Simulation summary

[EAM (force field)] Co2Pt3Ni2 (space group I4mm), -1.2% uniaxial strain along [110]: E(ε) − E(0) = 0.613 meV atom⁻¹, uniaxial stress (tension positive) = -1.301 GPa